Computed values

When an ultrathin sheet of InBr3 is calculated with BLYP, the E_vac − E_CBM is 4.5 eV.
We ran r²SCAN on cubic Sc2O3 (strained +2.25% in shear between [001] and [110]) and found that its calculated smallest direct gap is 4.384 eV. When unstrained Sc2O3 (Ia-3) is measured, the band gap is 6.0 eV (approximate).